Calculated properties

## trigonal Sc$_5$As$_3$Se$_2$ [P$\bar{3}$m1]
r2SCAN results
net magnetization: 0.00 μB per atom

## K3NaRu2O8 [C2/c]
r2SCAN results
net magnetization: 0.00 μB per atom

## tetragonal Al$_4$CO$_4$ [I$\bar{4}$]
r2SCAN results
net magnetization: 0.00 μB per atom

## YBiAsCl3 [P-3]
r²SCAN+rVV10 results
net magnetization: 0.00 μB per atom

## tetragonal Pd$_7$Se$_6$ [P4/mmm]
r2SCAN results
net magnetization: 0.00 μB per atom

## triclinic Tl$_3$InSn$_3$O$_{12}$ [P$\bar{1}$]
HSEsol results
net magnetization: 0.00 μB per atom

## Ba8ScHf3Ta4O24 [P4/mmm]
r2SCAN results
remark: the magnetic order is undecided
net magnetization: 0.02 μB per atom

## Sc2CS [P63/mmc]
r2SCAN results
net magnetization: 0.00 μB per atom

## triclinic Sc$_{31}$As$_{10}$S$_{30}$ [P1]
r²SCAN+rVV10 results
net magnetization: 0.00 μB per atom

## hexagonal Co$_5$Ni$_2$Sn$_6$Sb [P6/mmm]
r2SCAN results
remark: the magnetic order is undecided
net magnetization: 0.00 μB per atom

## monoclinic Sr$_6$PtTi$_5$O$_{18}$ [C2/m]
r2SCAN results
net magnetization: 0.00 μB per atom

## orthorhombic AlTa$_2$O$_6$ [Cmmm]
r2SCAN results
net magnetization: 0.03 μB per atom

## tetragonal Ca$_2$Y$_3$O$_2$N$_2$H [I4/mmm]
r²SCAN+rVV10 results
net magnetization: 0.00 μB per atom

## tetragonal LiTaMoO$_6$ [P$\bar{4}$2$_1$m]
HSE06 results
net magnetization: 0.00 μB per atom

## NaLi3F4 [Pm-3m]
r2SCAN results
net magnetization: 0.00 μB per atom

## pyrite-type RhTe$_2$
r²SCAN+rVV10 results
net magnetization: 0.00 μB per atom